Calculated properties

- SnGeSeTe (P21/m), 2D sheet, 1 layer thick: HSE06@PBE calculated smallest direct gap 1.313 eV